DFT results

Formula; System; Functional; Remark; log10 of the backward rate constant (s⁻¹) at 250 °C
clean W(110); "reaction Zr(NMe2)4 → C8H23N4Zr* + H* (by C-H scission; Zr(NMe2)4 = tetrakis(dimethylamido)zirconium) at a full inhibitor layer of bis(dimethylamino)dimethylsilane (bound by SiMe2(NMe2)2 → SiC4H12N* + C2H6N*; 1.3 per nm²), surface cell area 1.48 nm², p = 10 Pa"; transition-state theory on rev-vdW-DF2//r2SCAN+rVV10; "not checked against measurements; other bonds change too; with estimated vibrations"; 4.2